First-principles data

* BaPb3 (R-3m): DFT (r2SCAN) plasma frequency ωp 3.95 eV, root mean square (RMS) electron velocity on the Fermi surface 6.42 ×10⁵ m/s, product of electrical resistivity ρ and carrier mean free path λ 22.4 ×10⁻¹⁶ Ω m², smallest intraband plasma frequency 2.88 eV, maximum plasma frequency 5.49 eV, electrical resistivity times electron mean free path (ρ·λ) for transport along the best axis 13.1 ×10⁻¹⁶ Ω m²
* CaHf2N3 (P63/mmc, No. 194): DFT (r2SCAN) plasma frequency ωp 4.44 eV, root mean square (RMS) electron velocity on the Fermi surface 7.22 ×10⁵ m/s, product of electrical resistivity ρ and carrier mean free path λ 18.2 ×10⁻¹⁶ Ω m², smallest intraband plasma frequency 3.33 eV, maximum plasma frequency 4.90 eV, electrical resistivity times electron mean free path (ρ·λ) for transport along the best axis 14.9 ×10⁻¹⁶ Ω m²
* Ga3La2Ru2 (P-1, No. 2): DFT (r2SCAN) plasma frequency ωp 3.09 eV, root mean square (RMS) electron velocity on the Fermi surface 3.94 ×10⁵ m/s, product of electrical resistivity ρ and carrier mean free path λ 22.5 ×10⁻¹⁶ Ω m², smallest intraband plasma frequency 2.60 eV, maximum plasma frequency 3.56 eV, electrical resistivity times electron mean free path (ρ·λ) for transport along the best axis 18.0 ×10⁻¹⁶ Ω m²
* Al2CuSSe3 (P1, No. 1): DFT (r2SCAN) plasma frequency ωp 0.92 eV, root mean square (RMS) electron velocity on the Fermi surface 1.79 ×10⁵ m/s, product of electrical resistivity ρ and carrier mean free path λ 114 ×10⁻¹⁶ Ω m², smallest intraband plasma frequency 0.82 eV, maximum plasma frequency 0.99 eV, electrical resistivity times electron mean free path (ρ·λ) for transport along the best axis 102 ×10⁻¹⁶ Ω m²
* MnO8Sn2Te (Cmmm, No. 65): r²SCAN+U plasma frequency ωp 1.63 eV, root mean square (RMS) electron velocity on the Fermi surface 3.44 ×10⁵ m/s, product of electrical resistivity ρ and carrier mean free path λ 79.9 ×10⁻¹⁶ Ω m², smallest intraband plasma frequency 1.41 eV, maximum plasma frequency 1.90 eV, electrical resistivity times electron mean free path (ρ·λ) for transport along the best axis 48.1 ×10⁻¹⁶ Ω m²
* Nb3TiV8 (P3m1, No. 156): DFT (r2SCAN) plasma frequency ωp 2.48 eV, root mean square (RMS) electron velocity on the Fermi surface 1.69 ×10⁵ m/s, product of electrical resistivity ρ and carrier mean free path λ 14.8 ×10⁻¹⁶ Ω m², smallest intraband plasma frequency 2.25 eV, maximum plasma frequency 2.59 eV, electrical resistivity times electron mean free path (ρ·λ) for transport along the best axis 13.5 ×10⁻¹⁶ Ω m²
* Ca2IrNi3Sb4 (P-4m2, No. 115): DFT (r2SCAN) plasma frequency ωp 3.86 eV, root mean square (RMS) electron velocity on the Fermi surface 4.23 ×10⁵ m/s, product of electrical resistivity ρ and carrier mean free path λ 15.9 ×10⁻¹⁶ Ω m², smallest intraband plasma frequency 3.05 eV, maximum plasma frequency 4.21 eV, electrical resistivity times electron mean free path (ρ·λ) for transport along the best axis 13.1 ×10⁻¹⁶ Ω m²
* CNS2Ti4 (P-3m1, No. 164): DFT (r2SCAN) plasma frequency ωp 3.72 eV, root mean square (RMS) electron velocity on the Fermi surface 3.94 ×10⁵ m/s, product of electrical resistivity ρ and carrier mean free path λ 14.9 ×10⁻¹⁶ Ω m², smallest intraband plasma frequency 3.26 eV, maximum plasma frequency 3.93 eV, electrical resistivity times electron mean free path (ρ·λ) for transport along the best axis 13.3 ×10⁻¹⁶ Ω m²
* Au2Ba4Sr (Ima2, No. 46): DFT (r2SCAN) plasma frequency ωp 1.29 eV, root mean square (RMS) electron velocity on the Fermi surface 1.91 ×10⁵ m/s, product of electrical resistivity ρ and carrier mean free path λ 62.0 ×10⁻¹⁶ Ω m², smallest intraband plasma frequency 1.26 eV, maximum plasma frequency 1.31 eV, electrical resistivity times electron mean free path (ρ·λ) for transport along the best axis 60.1 ×10⁻¹⁶ Ω m²
* BiLa3Te2 (Immm, No. 71): r²SCAN+rVV10 plasma frequency ωp 4.14 eV, root mean square (RMS) electron velocity on the Fermi surface 6.47 ×10⁵ m/s, product of electrical resistivity ρ and carrier mean free path λ 19.0 ×10⁻¹⁶ Ω m², smallest intraband plasma frequency 3.96 eV, maximum plasma frequency 4.29 eV, electrical resistivity times electron mean free path (ρ·λ) for transport along the best axis 18.2 ×10⁻¹⁶ Ω m²
* GaHf9In2 (P4/mmm, No. 123): DFT (r2SCAN) plasma frequency ωp 3.17 eV, root mean square (RMS) electron velocity on the Fermi surface 3.31 ×10⁵ m/s, product of electrical resistivity ρ and carrier mean free path λ 17.1 ×10⁻¹⁶ Ω m², smallest intraband plasma frequency 3.11 eV, maximum plasma frequency 3.20 eV, electrical resistivity times electron mean free path (ρ·λ) for transport along the best axis 16.7 ×10⁻¹⁶ Ω m²
* Ta6Mo2Os (C2/m): DFT (r2SCAN) plasma frequency ωp 5.38 eV, root mean square (RMS) electron velocity on the Fermi surface 6.52 ×10⁵ m/s, product of electrical resistivity ρ and carrier mean free path λ 11.6 ×10⁻¹⁶ Ω m², smallest intraband plasma frequency 4.47 eV, maximum plasma frequency 5.84 eV, electrical resistivity times electron mean free path (ρ·λ) for transport along the best axis 10.1 ×10⁻¹⁶ Ω m²